First-principles data

1. beta-Si3N4, S_N center, on the N site with 3 Si neighbours at a mean 1.73 Å, net spin 0 μB at charge +1 and 1 μB at charge 0: r2SCAN (remark: one charge is never the lowest (negative U); from an extrapolated curve; such values missed their lab check) relaxation energy in charge state 0, from the equilibrium geometry of charge state +1 2.01 eV
2. alpha-quartz SiO2 (P3221), Vac_Si center, net spin 1 μB at charge -3 and 0 μB at charge -4, in a metastable form at charge -3: HISS (remark: an unsure charge correction; from an extrapolated curve; such values missed their lab check) relaxation energy in charge state -3, from the equilibrium geometry of charge state -4 1.36 eV, Huang–Rhys factor S for relaxation in charge state -3 from the geometry of charge state -4 27
3. baddeleyite-type HfO2, N_i–H_i center, net spin 0 μB at charge +2 and 1 μB at charge +1, in a metastable form at charge +1: r2SCAN (remark: a lower electronic state was found; one charge is never the lowest (negative U); such values missed their lab check) relaxation energy in charge state +2, from the equilibrium geometry of charge state +1 2.00 eV
4. wurtzite GaN (P63mc), Ru_i center, net spin 1 μB at charge +1 and 0 μB at charge 0, in a metastable form at charge 0: HISS (remark: one charge is never the lowest (negative U); a lower electronic state was found; such values missed their lab check) relaxation energy in charge state +1, from the equilibrium geometry of charge state 0 1.38 eV, Huang–Rhys factor S for relaxation in charge state +1 from the geometry of charge state 0 62, energy of the effective phonon mode at charge +1, 1D configuration coordinate for the +1/0 transition 20 meV, relaxation energy in charge state 0, from the equilibrium geometry of charge state +1 1.23 eV, Huang–Rhys factor S for relaxation in charge state 0 from the geometry of charge state +1 58, energy of the effective phonon mode at charge 0, 1D configuration coordinate for the +1/0 transition 19 meV